Computed values

* zinc-blende GaP (space group F-43m), interstitial Ta: DD-RSH-CAM (remark: a lower state may be missing; spin-orbit coupling matters here, and is left out; less sure for a partly filled d or f shell; this method missed its lab check) transition level above valence band (+2/+1) 1.07 eV, transition level below conduction band (+2/+1) 1.24 eV, transition level above valence band (+1/0) 1.53 eV, transition level below conduction band (+1/0) 0.78 eV, transition level above valence band (0/-1) 1.97 eV, transition level below conduction band (0/-1) 0.34 eV
* zinc-blende Ge0.5Si0.5, Ca substitutional on Si: G0W0@r²SCAN + r²SCAN relaxation energies (remark: a charge may not be stable; not converged with the cell's size; not checked against measurements) transition level above valence band (-1/-2) 0.78 eV
* Si, N–Sn defect pair (N_Si–Sn_Si), in its lowest form at each charge: DFT (r2SCAN) transition level above valence band (+1/0) 0.41 eV, pressure coefficient of the transition level's height above the valence band (+1/0) 8 meV/GPa, pressure coefficient of the transition level's depth below the conduction band (+1/0) -25 meV/GPa
* monoclinic HfO2, Cu substitutional on Hf, net spin 1 μB at charge 0 and 2 μB at charge -1, in a metastable form at charge -1: DD-r²SCAN (remark: the same atoms are lower as another defect) transition level above valence band (0/-1) 1.50 eV, transition level below conduction band (0/-1) 5.08 eV